Relaxed structures from a DFT study of N on O's site in In2O3 (Ia-3)

They can include metastable forms and reference structures, such as a clean host or a free molecule. Learned potentials proposed many of the starting structures, and made any amorphous part.

A periodic cell (In64NO95, charge -1), relaxed in HSE06:
160
Lattice="0 -10.157 -10.157 0 -10.157 10.157 -10.157 0 10.157" pbc="T T T"
In -2.194 -10.154 -7.617
In -0.001 -7.615 -7.27
O -0.969 -11.567 -6.425
O -1.421 -8.806 -6.047
In -2.538 -12.353 -5.085
In -0.002 -10.155 -5.079
O -1.421 -13.891 -4.115
O -3.642 -8.814 -4.101
O -4.103 -11.583 -3.735
O -1.345 -11.13 -3.663
O -0.971 -6.497 -3.737
In -0.001 -12.697 -2.891
In -2.195 -15.239 -2.547
In -2.885 -10.157 -2.542
In -2.196 -5.076 -2.543
In -0.004 -17.777 -2.187
In -5.083 -12.695 -2.197
In -0.002 -7.616 -2.194
O -3.736 -14.269 -1.423
O -6.428 -11.127 -1.417
O -1.345 -9.186 -1.435
O -0.974 -13.819 -1.35
O -4.112 -8.736 -1.343
O -0.971 -3.655 -1.346
O -1.422 -16.583 -0.969
O -3.665 -11.503 -0.976
O -1.426 -6.419 -0.976
In -0.001 -15.238 -0.003
In -2.543 -13.043 -0.005
In -7.621 -12.348 0
In -10.156 -10.154 0.007
In -5.083 -10.156 -0.002
In -0.009 -10.158 -0.001
In -2.542 -7.964 -0.002
In -0.002 -5.079 0.001
In -2.541 -2.883 0
O -3.655 -16.58 0.968
O -1.44 -11.501 0.959
O -6.5 -8.812 0.976
O -3.66 -6.421 0.966
O -1.421 -1.344 0.97
O -4.109 -13.813 1.343
O -6.051 -11.579 1.345
O -0.993 -8.735 1.32
O -4.112 -3.658 1.343
O -0.969 -18.891 1.351
O -1.346 -14.269 1.413
O -8.812 -11.124 1.428
O -3.749 -9.19 1.417
O -6.424 -6.05 1.419
O -1.348 -4.103 1.418
In -0.003 -12.695 2.186
In -5.078 -7.619 2.193
In -0.001 -2.531 2.192
In -2.883 -15.229 2.541
In -7.272 -10.156 2.542
In -2.203 -10.154 2.539
In -2.876 -5.087 2.539
In -5.079 -12.693 2.886
In -5.083 -2.536 2.883
O -1.334 -6.066 3.645
O -4.094 -16.638 3.729
O -1.339 -16.199 3.658
O -6.42 -14.252 3.654
O -9.191 -13.775 3.735
O -0.999 -11.611 3.717
O -3.752 -11.127 3.655
O -8.813 -9.184 3.659
O -6.051 -8.732 3.737
O -4.113 -6.498 3.73
O -6.422 -4.121 3.658
O -3.719 -0.982 3.654
O -3.659 -13.889 4.111
O -6.504 -11.494 4.112
O -1.499 -8.834 4.103
O -8.736 -6.423 4.11
O -3.655 -3.741 4.104
In -2.543 -17.425 5.079
In -5.087 -15.242 5.072
In -7.622 -13.038 5.076
In -2.534 -12.345 5.072
In -5.078 -10.155 5.08
In -7.619 -7.963 5.08
In -2.537 -7.281 5.069
In -5.077 -5.082 5.076
In 0 -5.077 5.066
In -7.612 -2.883 5.082
In -5.071 -0.001 5.074
O -6.502 -16.597 6.04
O -8.737 -11.494 6.043
O -6.499 -6.427 6.049
O -1.421 -13.891 6.052
O -3.674 -8.811 6.06
O -6.05 -13.82 6.42
O -4.106 -11.58 6.423
O -9.191 -8.732 6.421
O -0.977 -6.495 6.422
O -6.045 -3.668 6.427
O -6.412 -19.353 6.507
O -3.739 -16.205 6.499
O -8.814 -14.256 6.504
O -1.332 -11.117 6.478
O -6.43 -9.189 6.5
O -3.736 -6.051 6.495
O -8.812 -4.12 6.498
In -5.088 -17.785 7.263
In 0.001 -12.687 7.27
In -5.081 -7.62 7.276
In -7.276 -15.246 7.606
In -7.969 -10.157 7.619
In -2.876 -10.158 7.609
In -7.274 -5.082 7.618
In -5.081 -12.698 7.96
O -8.813 -16.204 8.739
O -3.736 -14.265 8.735
O -6.425 -11.132 8.732
O -1.352 -9.193 8.749
O -8.815 -6.05 8.733
O -6.05 -16.657 8.81
O -9.193 -11.577 8.795
O -4.111 -8.74 8.811
O -6.051 -6.497 8.813
O -9.193 -1.42 8.826
O -8.737 -18.97 9.223
O -6.501 -13.893 9.182
O -3.66 -11.503 9.184
O -8.74 -8.812 9.185
O -6.501 -3.733 9.187
In -7.619 -17.428 10.161
In -5.081 -15.236 10.154
In -7.623 -12.354 10.153
In -5.086 -10.158 10.16
In -2.542 -7.968 10.155
In -7.623 -7.273 10.169
In -5.082 -5.079 10.159
O -8.734 -13.909 11.122
O -6.486 -8.805 11.112
O -8.739 -3.729 11.125
O -9.189 -16.658 11.505
O -6.065 -11.565 11.51
O -8.829 -11.166 11.53
O -9.191 -6.487 11.491
O -3.722 -9.194 11.564
O -6.42 -6.041 11.581
In -5.069 -7.622 12.348
In -7.964 -15.235 12.697
In -7.312 -10.137 12.715
In -7.968 -5.071 12.7
In -10.11 -7.666 13.047
N -8.798 -9.168 13.827
O -9.184 -13.814 13.889
O -5.943 -8.743 13.89
O -6.471 -11.526 14.277
O -8.71 -6.333 14.282
In -10.155 -15.23 15.236
In -10.113 -10.153 15.187
In -7.632 -7.986 15.199
O -8.724 -11.527 16.235
O -9.197 -8.744 16.647
In -7.97 -10.147 17.777
